- 4H-SiC [P63mc], As on Si's site next to a vacancy of Si, 4H polytype, charge -1, spin 1, on the quasi-cubic site of Si and the quasi-cubic site of Si, about C1 symmetry, nucleus: C with 3 Si at 1.83 to 1.85 Å, 3.4 Å from the atom with the most spin: r²SCAN on HSE06 geometries (remark: in a test radical the isotropic part was over 25% off the all-electron value) carbon-13 contact hyperfine coupling 83.1 MHz, b(¹³C) (where A∥ = a + 2b) 28.7 MHz